We ran HSE06 on r2SCAN geometries on an In atom (bonded to 6 O; 3.86 Å from the defect) at an O vacancy holding one H (charge +1; as H on metal; the missing O was bonded to 2 Ga and 1 Zn; nearest metals Ga at 1.8 Å, Zn at 1.8 Å, Ga at 2.9 Å, Zn at 3.8 Å and Ga at 3.9 Å) in amorphous form of InGaZnO₄ (remark: such values missed their lab check, which had only other elements; a learned potential made the glass) and found that its ¹¹⁵In NQCC (C_Q) is 100 MHz.